Simulation summary

Compound, Symmetry, Case, Theory, Ionization energy [eV]
BiAsSe3, "R3m, #160", "sheet, 3L", vdW-DF-C09, 5.40